First-principles data

Within r2SCAN, interstitial Au in HfZrO4 (P21) (an ordered alloy) is found to have a Bader charge on Au for defect charge state q = +4 of 1.21 e, a Bader charge on Au for defect charge state q = +3 of 1.02 e, a Bader charge on Au for defect charge state q = +1 of 0.36 e and a Bader charge on Au for defect charge state q = -1 of -0.50 e.